Simulation summary

| compound | symmetry | theory | bulk modulus B [GPa] |
|---|---|---|---|
| SrZn2O3 | Immm | r²SCAN | 134 |
| MnRhAl2 | P4/mmm | r²SCAN | 131 |
| TlCu3O6 | Cmmm | r²SCAN+U | 172 |
| Sc3NbFe6Al2 | Cm | GGA-PBEsol | 150 |
| KBe2TaO5 | R3m | r²SCAN | 152 |
| YFe3Co2 | P6/mmm | r²SCAN | 138 |
| Sc9Ti13N26 | C2/m | r²SCAN | 209 |
| CaTi4O9 | P4/n | r²SCAN | 41 |